Computed values

At the N12 level, HfZr2NbN4 (space group #156) shows an energy of formation of -1.5 eV/atom.
According to HISS, TaWAu8 (space group #65) has a volume of 17 Å³/atom.